formula, symmetry, case, method, remark, formation energy [eV]
AlB2As3, P3m1, "As_Al⁰, 54-atom cell, from the pure elements", TPSS, doubtful: it includes the strain energy of another functional's geometry, 1.97
SrCaZn2Si2, P-3m1, "neutral Sr vacancy, 24-atom cell, from the pure elements", DFT (r2SCAN), -, 3.60
MgZnO2, P63mc, "neutral Zn vacancy, 32-atom cell, from the pure elements", MS1, doubtful: it includes the strain energy of another functional's geometry, 5.35
YPd2Sn, P6_3/mmc, "Pd_i⁰, 32-atom cell, from the pure elements", r2SCAN+SOC, doubtful: it includes the strain energy of another functional's geometry, -0.15
RhTeCl, -, "Cl_Te⁰ in a sheet, 36-atom cell, from the pure elements", DFT (r2SCAN), -, 0.88
GeSi13, R3, "H_i⁰, 28-atom cell, Si-rich", DFT (r2SCAN), -, 1.64
Mo2Rh3Co3, P-6m2, "neutral Mo vacancy (site 2 of 2), 24-atom cell, from the pure elements", r2SCAN+rVV10, -, 2.29
Co3In2O8, C2/m, "V_In⁰, 26-atom cell, from the pure elements", r2SCAN+rVV10, doubtful: it includes the strain energy of another functional's geometry, 6.31
Zr2PtS6, P-3m1, "V_Pt⁰, 36-atom cell, from the pure elements", r2SCAN+D3(BJ), -, 4.17
bismuth sulfide bromide, P2_1/m, "V_Bi⁰, 24-atom cell, from the pure elements", HSE06+D3(BJ), doubtful: it includes the strain energy of another functional's geometry, 3.43
HfZr2Ti3N6, P2/m, "V_Ti⁰ (site 2 of 2), 24-atom cell, from the pure elements", DFT (r2SCAN), -, 2.15
Pb5SnS3Se3, Pm, "Sn_Se⁰ (site 3 of 3), 24-atom cell, from the pure elements", DFT (r2SCAN), -, 2.61
CaY2Rh9, C2/m, "C_i⁰, 36-atom cell, from the pure elements", hybrid DFT (HSE06), doubtful: it includes the strain energy of another functional's geometry, 1.22
IrCo6Ni5, Cmmm, "V_Ni⁰ (site 3 of 3), 36-atom cell, from the pure elements", MACE-MPA-0 (machine-learned potential), -, 1.75
RbTaSBr4, C2, "neutral O interstitial, 28-atom cell, from the pure elements", rVV10, -, -1.24
Ga2AlBAs4, P-42m, "V_As⁰, 64-atom cell, from the pure elements", hybrid DFT (HSE06), doubtful: it includes the strain energy of another functional's geometry, 3.21
Ga6Al2P5As3, Pm, "V_Ga⁰ (site 3 of 6), 32-atom cell, from the pure elements", PET-OMat-S+D3(BJ) (machine-learned potential), -, 3.32
Nb2WCo9, R3m, "V_Co⁰ (site 3 of 3), 36-atom cell, from the pure elements", r2SCAN+rVV10, doubtful: it includes the strain energy of another functional's geometry, 1.95
La2Pt4Al3Sn, P-4m2, "V_Pt⁰ (site 1 of 3), 30-atom cell, from the pure elements", DFT-PBEsol, -, 2.08
CrMnRh6, P-6m2, "B_i⁰, 24-atom cell, from the pure elements", hybrid DFT (HSE06), doubtful: it includes the strain energy of another functional's geometry, 0.51
In2Ga6N7As, P3m1, "V_In⁰ (site 1 of 2), 48-atom cell, from the pure elements", hybrid DFT (HSE06), doubtful: it includes the strain energy of another functional's geometry, 5.09
CdSnBi2, I-42d, "Sn_Cd⁰, 32-atom cell, from the pure elements", hybrid DFT (HSE06), doubtful: it includes the strain energy of another functional's geometry, 0.72
Pd8Zn2P, P4/mmm, "neutral P vacancy, 44-atom cell, from the pure elements", r2SCAN+D3(BJ)-ATM, -, 3.65
Au3Ag, Pmm2, "V_Ag⁰, 32-atom cell, Ag-rich", DFT-PBEsol, -, 0.80
Nb2Rh9Zn, P4/mmm, "neutral Zn-on-Nb antisite, 48-atom cell, from the pure elements", DFT-PBEsol, -, 1.89
YPd3AuB, P-31m, "V_B⁰, 36-atom cell, from the pure elements", r2SCAN+SOC, doubtful: it includes the strain energy of another functional's geometry, 0.21
NaCaLuH6, P-6, "V_H⁰ (10-fold site), 27-atom cell, from the pure elements", DFT-PBEsol, -, 1.40
Hf2TiSi2, P4/mbm, "V_Ti⁰, 30-atom cell, from the pure elements", vdW-DF2, doubtful: it includes the strain energy of another functional's geometry, 2.23
La2Pd3AuSb4, P-4m2, "neutral Sb vacancy (site 2 of 3), 30-atom cell, from the pure elements", DFT (r2SCAN), doubtful: the cell's symmetry or starting geometry may have kept it from a lower structure, 0.96
HgZn6Te7, P1, "V_Te⁰ (site 5 of 7), 28-atom cell, from the pure elements", r2SCAN+D3(BJ)-ATM, -, 3.44
Hf3Ta2Ga3, P-31m, "V_Hf⁰, 48-atom cell, from the pure elements", DFT-PBEsol, -, 4.28
Ir3RhAl6, P3m1, "V_Al⁰ (site 5 of 6), 30-atom cell, from the pure elements", SevenNet-0 (machine-learned potential), -, 3.09